First-principles data

Crystal, Symmetry, System, Theory, Remark, Result, experiment
HfZr3N4, C2/m, -2% uniaxial strain along [100], GGA-PBE, -, volume 11.9 Å³ per atom, -
ScAg2, I4/mmm, +1% uniaxial strain along [110], PET-OMat-S (machine-learned potential), -, "energy relative to the unstrained cell 0.734 meV/atom; uniaxial stress, positive in tension 1.273 GPa", -
4H-SiC, -, -, GGA-PBEsol, -, calculated smallest direct gap 3.234 eV, "SiC (3C, F-43m): smallest direct gap = 6.0 eV (298 K)"
rhombohedral Pb4SSeTe2, R3m, -, LDA, doubtful: the gap is so narrow that the bands may be inverted, electron effective mass 0.11 electron masses, -
cubic AgSbO3, Pm-3m, -, GGA-PBE, doubtful, density of states within about 0.2 eV of the Fermi level 0.148 states/eV per atom, -
orthorhombic MnFeNi2, Pmmm, -1% (001) biaxial strain, AM05, -, magnetic moment 0.00 μB per atom, -
trigonal Ba5Nb2V2O15, P-3m1, -, PBE+U, -, magnetic moment 0.00 μB per atom, -
hexagonal In2SeS, P-6m2, -, PBE+D4, without LO-TO splitting, highest zone-center phonon 273 cm⁻¹, -
hexagonal NbW2C3, P-62m, P = 10 GPa, GGA-PBEsol, -, calculated band gap 0.00 eV, -
tetragonal YCu4Al8, I4/mmm, +1.5% (001) biaxial strain, GGA-PBEsol, -, "density of states within about 0.4 eV of the Fermi level 0.278 states/eV per atom; energy relative to the unstrained cell 4.548 meV/atom; mean in-plane stress, positive in tension 3.321 GPa", -
Sn2PbSi, P3m1, at 4.5 GPa, PW91, -, density of states within about 0.2 eV of the Fermi level 0.233 states/eV per atom; mean Fermi velocity 4.760 10⁵ m/s, -
tetragonal Fe4Co5Ni, P4/mmm, -, revTPSS, -, density of states within about 0.2 eV of the Fermi level 0.722 states/eV per atom; spin polarisation near the Fermi level -58.55 %; largest spin moment on one atom 2.797 μB, -
orthorhombic Cr2GeO4F2, Pnma, in the unit cell of V2GeO4F2, r²SCAN, -, calculated band gap 2.32 eV, -
Ta2W2Mo3, C2/m, -1.6% biaxial strain in the (001) plane, r²SCAN, -, volume 16.1 Å³ per atom, -
rhombohedral Bi2FeScO6, R3, -, GGA-PBE, -, density 7.520 g/cm³; mean distance to the nearest neighbour 2.071 Å; lattice constant a 5.712 Å; lattice constant c 14.41 Å; mean distance from the Sc site to its 6 nearest neighbours 2.140 Å, -
monoclinic HfTi2VO8, P2, +0.8% (010) biaxial strain, GGA-PBEsol, -, volume 10.6 Å³ per atom, -
trigonal Hf4Ru2BN, P-3m1, -, MACE-MPA-0 (machine-learned potential), -, lowest optical phonon at the zone centre (negative if imaginary) 35.50 cm⁻¹, -
cubic FeCoAgPb, F-43m, P = 6 GPa, CHGNet 0.3.0 (machine-learned potential), -, volume 16.0 Å³ per atom, -
beta-NiMn, -, -1% (001) biaxial strain, GGA-PBE, without LO-TO splitting, highest zone-center phonon 247 cm⁻¹, -
monoclinic Ag2CuSn, Pm, -, GGA-PBE, -, formation energy 0.04 eV per atom, -
rock-salt ZnO, -, -1.6% (001) biaxial strain, HSE06@PBE, -, calculated smallest direct gap 3.824 eV, "unstrained ZnO (wurtzite, P63mc): band gap = 3.4 eV (300 K)"
trigonal MnNbP2, P-3m1, -, WC, -, magnetic moment 0.42 μB per atom, -
monoclinic Sc5InN6, C2/m, -, PET-OMat-S (machine-learned potential), -, formation energy -1.58 eV per atom, -
cubic Ba2NiNbO6, Fm-3m, -, r²SCAN, -, magnetic moment 0.10 μB per atom, -
tetragonal BaTi2SnS6, P4/mmm, P = 0.5 GPa, GGA-PBEsol, doubtful, density of states within about 0.2 eV of the Fermi level 0.261 states/eV per atom, -
orthorhombic K2AgBi, Cmcm, -, GGA-PBEsol, -, calculated smallest direct gap 0.919 eV, -
HfSSe, -, 2D sheet, HSE, -, calculated smallest direct gap 2.421 eV, -
monoclinic Al8C3Ge3, C2/m, in the unit cell of Al8C3Si3, GGA-PBEsol, -, mean distance to the nearest neighbour 2.086 Å; mean distance from the Ge site to its first shell of neighbours 2.493 Å, -
monoclinic Hg3S2Se, C2, -, PBE+D3(BJ), -, shortest distance from S to its first shell of neighbours 2.395 Å; longest distance from S to its first shell of neighbours 2.423 Å, -
monoclinic Y2GeSiO7, Pm, -, GGA-PBE, -, electron effective mass 0.52 electron masses, -
L10 TiAl, -, -, LDA, -, density of states within about 0.2 eV of the Fermi level 0.854 states/eV per atom; mean Fermi velocity 3.873 10⁵ m/s, -
antifluorite K2Se, -, in the unit cell of K2S, GGA-PBE, -, static dielectric constant 5.4, -